First-principles data

Ag2Ga2SeTe3 [C2] / r2SCAN / compression modulus: 49 GPa
Sc3CoIn2 [P4/mmm], neutral Co interstitial, 24-atom cell, from the pure elements / r2SCAN / ΔE_f: 1.70 eV
K8Na4P2BiSb [Imm2] / r2SCAN / ΔE_f: -0.46 eV per atom
Ir4NiPd4 [Imm2] / r2SCAN / D_calc: 16.42 g/cm³ / average distance from each atom to its closest neighbor: 2.650 Å / lattice parameter along the a axis: 3.829 Å / lattice parameter b: 8.101 Å / cell parameter along the c axis: 8.171 Å / mean interatomic distance between nickel and its 12 nearest neighbouring atoms: 2.692 Å
NbRh [Pmma], (110) surface, 7.8 Å film / r2SCAN / average distance from each atom to its closest neighbor: 2.602 Å / distance between the top and bottom atomic planes of the slab: 6.978 Å / minimum interatomic distance: 2.522 Å
PdCu4Zn5 [P4/mmm], (110) surface, t_film = 6.3 Å / PBEsol / mean density of states in a window of roughly ±0.2 eV centred on E_F: 0.322 states/eV per atom
Y3Pd2 [P4/mbm] / SevenNet-l3i5 (machine-learned potential) / ΔE_f: -0.73 eV per atom
NbNi2Al [P4/mmm], (110) surface, t_film = 9.8 Å / r2SCAN / average distance from each atom to its closest neighbor: 2.466 Å / distance between the top and bottom atomic planes of the slab: 8.139 Å / minimum interatomic distance: 2.341 Å
Mg2Pd3Sn3 [P63/mcm] / HSE06 / mean density of states in a window of roughly ±0.4 eV centred on E_F: 0.281 states/eV per atom
YCu3Al2 [P6/mmm], neutral Y_Al defect, simulation box of 54 atoms / rev-vdW-DF2 / mean density of states in a window of roughly ±0.4 eV centred on E_F: 0.451 states/eV per atom
BaGa2O4 [Ama2], Zn substituting for Ga, 1 in 12 / HSE06 / computed maximum gap around the Fermi energy: 3.654 eV / computed HOMO-LUMO gap: 0.935 eV / cell spin magnetic moment: 1 μ_B / highest spin moment of any atom: 0.443 μ_B
SrRuRhP2 [I-4m2], (100) surface, 5.9 Å film / PET-MAD-S 1.6 (machine-learned potential) / γ_surf: 1.44 J/m²
BaRuPF [P4/nmm] / PET-MAD-S 1.6 (machine-learned potential) / elastic stiffness constant C44: 36.64 GPa / polycrystalline Poisson's ratio ν (Hill average): 0.255 / polycrystalline longitudinal sound velocity: 4.584 km/s / v_t (polycrystal): 2.628 km/s / θ_D^el: 322.5 K
HfTaAg [P4/nmm] / PET-OMat-S (machine-learned potential) / minimum optical phonon frequency ω_min at the Γ point (imaginary modes negative): 72.06 1/cm
TiMo3 [Cmmm], (010) surface, t_film = 9.0 Å / LDA / computed electronic band gap: 0.00 eV
ZrVS2Se2 [P2/m] / r2SCAN+D3(BJ)+SOC / magnetization M: 0.18 Bohr magnetons per atom
Zr4Ru7Ge6 [Im-3m], neutral Ru_Ge defect, supercell size: 34 atoms, reference: pure elements / r2SCAN / ΔE_f: 1.67 eV
Sc4TiO4Se4 [C2/m], (100) surface, 13.1 Å film / r2SCAN / computed electronic band gap: 0.00 eV
MgYAuCu, thin film exposing the (110) face, thickness ≈ 7 Å, Li substituted for the outermost Au / PBEsol / computed electronic band gap: 0.00 eV
Nb10Si7 [P-31m], As_Si defect (6-fold site), site fraction 1/14 / r2SCAN / lattice parameter along the a axis: 7.694 Å / cell parameter along the c axis: 5.322 Å / mean distance between the dopant and its 6 nearest neighbours: 2.488 Å / volumetric strain based on volume per atom: 0.467 %
FrSbO3 [P-1], neutral V_O defect, simulation box of 30 atoms / PBEsol (remark: doubtful: the cell isn't fully relaxed) / computed maximum gap around the Fermi energy: 1.397 eV / computed HOMO-LUMO gap: 1.397 eV
Zr4ZnInC2 [P-6m2] / PBEsol / ΔE_f: -0.66 eV per atom
SrCaSi [F-43m] / PBEsol / minimum optical phonon frequency ω_min at the Γ point (imaginary modes negative): 155.8 1/cm
Mg3YZn3 [P6_3/m], (0001) surface, t_film = 6.8 Å / HSE06 / electron work function: 3.79 eV
BeZnS2, thin film exposing the (010) face, t_film ≈ 12 Å, surface ∥ parent {10-10}_hex, Se replacing the outermost S / HSEsol / computed electronic band gap: 3.62 eV
Hg2ZnSTe2 [P3m1], (11-20) surface, t_film = 8.7 Å / HSEsol / ionization energy: 5.79 eV
Sc4GeAsTe2 [P2/m], Sb substituting for As, 1 in 4 / r2SCAN+SOC / mean density of states in a window of roughly ±0.4 eV centred on E_F: 0.346 states/eV per atom
Cd5S3Te2 [Imm2], (100) surface, t_film = 4.3 Å / r2SCAN / γ_surf: 0.29 J/m²
InAl5N5As [P3m1], Si_N defect (site 1 of 5), site fraction 1/15 / PBEsol / ΔE_sub: 4.07 eV
Ba3Lu2O6 [I4/mmm] / MACE-MPA-0+D3(BJ) (machine-learned potential) / cell volume per atom: 18.0 Å³ per atom
Ca3AsP2 [P-62m], neutral As_i defect, supercell size: 36 atoms, reference: pure elements / r2SCAN+rVV10 (remark: doubtful: it includes the strain energy of another functional's geometry) / ΔE_f: 1.29 eV
Sc4CoCu3 [P4/mmm], Au_Cu defect (site 1 of 2), site fraction 1/12 / r2SCAN (remark: doubtful) / cell spin magnetic moment: 2.589 μ_B